Calculated properties

With PBE+D3(BJ), we obtain for a 2D form of VS2 (space group P-3m1) (5 monolayers) a mean distance to the nearest neighbour of 2.331 Å, a height between the outermost atoms of 25.44 Å and a mean spacing of the layers of 5.621 Å.
Calculations on the AgCdIn (1 1 0) surface (space group Fmmm) (thickness t = 9.3 Å) with DFT-LDA yield a mean distance to the nearest neighbour of 2.789 Å, a distance between the film's outermost nuclei of 7.817 Å and a shortest distance between two atoms of 2.727 Å.